DFT results

At the HSE level, Co2NiCu (11-20) in P3m1, no. 156 (film 6.2 angstroms in thickness) (remark: doubtful: it includes the strain energy of another functional's geometry) shows a γ_surf of 1.51 J/m^2. According to SevenNet-l3i5 (machine-learned potential), TaNb8 in I4/mmm, no. 139 has an atomic volume of 18.3 Å³ per atom. At the GGA-PBEsol level, Sr3Mg2Al4 (010) in C2/m, no. 12 (film 7.2 angstroms in thickness) shows a γ_surf of 0.80 J/m^2. According to HSE, a (100) film of Zr2Ge (about 8 Å thick, with Sn for the outermost Ge) has a calculated energy band gap of 0.00 eV. At the optB88-vdW level, a neutral S antisite on the Cu site (SCu) in BaCu3S3 in R-3, no. 148 (28-atom supercell) shows a D(E) averaged from about 0.4 eV below to about 0.4 eV above EF of 0.618 states/eV per atom. According to HISS, the (001) surface of CuBiO3 in P21/c (8.4 Å film) has an IP of 6.83 eV. At the r²SCAN+rVV10 level, a neutral La vacancy in LaNi2O4 in I41/a (28-atom cell, from the pure elements) (remark: doubtful: it includes the strain energy of another functional's geometry) shows a defect formation enthalpy ΔHf of 10.82 eV. According to HSE, a neutral Cu vacancy in YCo3Cu2 in P6/mmm (36-atom cell, from the pure elements) (remark: doubtful: it includes the strain energy of another functional's geometry) has a defect formation enthalpy ΔHf of 0.85 eV. According to GGA-PBEsol, Sr3Au2 in R-3, no. 148 has a D(E) averaged from about 0.4 eV below to about 0.4 eV above EF of 0.678 states/eV per atom. At the GGA-PBEsol level, a neutral Co antisite on the Y site (CoY) in Y2RuCoSi2 in P-4m2, no. 115 (24-atom supercell) shows a mean radial displacement of the defect's first coordination shell (positive outward) of -0.036 Å and a maximum displacement of a host atom from its unrelaxed position of 0.103 Å. At the SevenNet-l3i5 (machine-learned potential) level, Pd substituting for Ni in SrNi2Al9 in P6/mmm (1 in 12) shows an energy of substitution of -0.19 eV. According to r²SCAN, FeAlGe in P4/nmm, no. 129 has a D(E) averaged from about 0.2 eV below to about 0.2 eV above EF of 0.525 states/eV per atom.